Simulation summary

CrGe2SeS2 [Immm, No. 71] | LDA | formation energy -0.30 eV atom⁻¹
In2S2Se [C2, No. 5], (100) surface, 19.8 Å thick film | PBEsol+D3(BJ) (remark: doubtful: it includes the strain energy of another functional's geometry) | surface energy γ 0.66 J/m2
Ta2NbC3 [P-3m1, No. 164], Sn replacing Nb (Sn_Nb), 1 out of 4 | PET-MAD-S 1.6 (machine-learned potential) | substitutional energy 4.73 eV
Mg2Zn2S3Se [P3m1, No. 156], (11-20) surface, 9.9 Å thick film | LDA | CBM depth below vacuum 3.73 eV
NiRu [P4/mmm, No. 123] | PET-OMat-S (machine-learned potential) | mean atomic volume 12.3 Å³/atom
LiAuO [Cmme, No. 67], neutral vacant Li site (Va_Li), 24 atoms per supercell, pure elements as reference | GGA-PBEsol | formation energy E_f 3.22 eV
InGaS2 [P3m1, No. 156], 2D slab, 1-layer | HSE06@PBE | theoretical minimum direct band gap 2.947 eV
LiAg2Br3 [Cmmm, No. 65], (100) surface, 8.4 Å thick film | PET-OMat-S (machine-learned potential) | surface energy γ 0.10 J/m2
CdAs2O6 (cadmium metaarsenate) [P-31m, No. 162], neutral interstitial As (As_i), 27 atoms per supercell, pure elements as reference | GGA-PBE | formation energy E_f 4.17 eV
FeCoPt [Imm2, No. 44] | GGA-PBEsol | mean density of states in a window of roughly ±0.2 eV centred on EF 1.122 states/eV per atom | Fermi velocity averaged over the Fermi surface 2.729 10⁵ m/s | spin polarisation in the vicinity of the Fermi level -62.40 % | largest single-site spin moment (m_max) 2.700 μ_B
FeB (iron monoboride), film, in (001) orientation,, ≈7 Å thick, B → Ga substitution at the outermost B sites | RPBE | theoretical band gap 0.00 eV
AlNbO4 (aluminum orthoniobate) [Cmmm, No. 65] | GGA-PBE | formation energy -2.78 eV atom⁻¹